{"formula": "TaICl3", "sg": "No. 71", "xc": "r2SCAN+rVV10", "mean Ta Bader volume [Å³]": 12.8, "mean I Bader volume [Å³]": 39.9, "mean Cl Bader volume [Å³]": 28.9}
{"formula": "Gd3BiO4Br4", "sg": "Amm2", "xc": "HSE06", "calculated minimum vertical gap between the valence and conduction bands [eV]": 4.87, "calculated E_g (with SOC) [eV]": 4.36}
{"formula": "K2Co2F7", "sg": "No. 40", "xc": "r2SCAN+U shifted to the HSE06 gap", "long-wavelength index of refraction": 1.55, "ion-clamped dielectric constant": 2.41, "RI at 589 nm": 1.58, "Δn (long-wavelength limit)": 0.041, "optical anisotropy Δn (589 nm)": 0.037, "direct optical absorption onset E_onset at 1 μm⁻¹ [eV]": 3.24}
{"formula": "Ag2TaSbO6", "sg": "No. 225", "xc": "r²SCAN", "m_e* [mₑ]": 0.34}
{"formula": "La2YSn", "sg": "No. 123", "xc": "r²SCAN", "volume [A^3/atom]": 30.7}
{"formula": "YPd4Au5", "sg": "No. 12", "xc": "r²SCAN", "electric field gradient (EFG) V_zz at yttrium nuclei [×10²¹ V/m²]": 1.46, "η of the EFG at Y": 0.41}
{"formula": "Sc6IrAu5", "sg": "No. 65", "xc": "r²SCAN", "Fermi-level DOS including spin-orbit effects [per eV per atom]": 0.56}
{"formula": "Sc2Ti2O5Se2", "sg": "No. 139", "xc": "r²SCAN", "energy separation between the two highest valence bands [eV]": 0.00}
{"formula": "Cs2BiCu3F12", "sg": "No. 166", "xc": "r2SCAN+U", "mean Bader effective charge Q_B of Cs [e]": 0.95, "mean Bader effective charge Q_B of Bi [e]": 2.50, "mean Bader effective charge Q_B of Cu [e]": 1.47, "mean Bader effective charge Q_B of F [e]": -0.73}
{"formula": "NaMg2CoH8", "sg": "No. 164", "xc": "r²SCAN", "basal-plane hole effective mass [mₑ]": 3.0, "hole mass parallel to the c-axis [mₑ]": 1.0}
{"formula": "Y2Cu2Zn", "sg": "Immm", "xc": "r²SCAN", "DOS at E_F [per eV per atom]": 0.65}
{"formula": "La3YRu2", "sg": "No. 12", "xc": "r²SCAN", "interband imaginary permittivity ε″ at 0.5 eV": 42, "interband imaginary permittivity ε″ at 0.75 eV": 24, "interband imaginary permittivity ε″ at 1 eV": 17, "interband imaginary permittivity ε″ at 1.25 eV": 17, "interband imaginary permittivity ε″ at 1.5 eV": 16, "interband imaginary permittivity ε″ at 2 eV": 18}
{"formula": "NaTl3Mn2Br9", "sg": "No. 164", "xc": "r2SCAN+U+rVV10", "mean Na Bader volume [Å³]": 8.2, "mean Tl Bader volume [Å³]": 33.8, "mean Mn Bader volume [Å³]": 11.0, "mean Br Bader volume [Å³]": 34.6}
{"formula": "MgRh6Zn5", "sg": "No. 71", "xc": "r²SCAN", "electric field gradient (EFG) V_zz at magnesium nuclei [×10²¹ V/m²]": 0.05, "η of the EFG at Mg": 0.84, "Mg NQCC (absolute value) [MHz]": 0.251, "highest zero-field quadrupole resonance frequency of the Mg nuclei [MHz]": 0.068}
{"formula": "CsK2Pt3P2", "sg": "No. 166", "xc": "r2SCAN+rVV10", "colour parameter L*": 69, "redness (a*)": -1, "yellowness (b*)": 13, "chroma (C*_ab)": 13}
{"formula": "Lu2CI2", "sg": "No. 164", "xc": "r2SCAN+rVV10", "rigidity modulus [GPa]": 26.0, "Young modulus [GPa]": 64.6, "Poisson ratio": 0.24, "mass density [g cm⁻³]": 8.11, "B [GPa]": 35.4, "universal anisotropy index (5G_V/G_R + K_V/K_R − 6)": 4.0}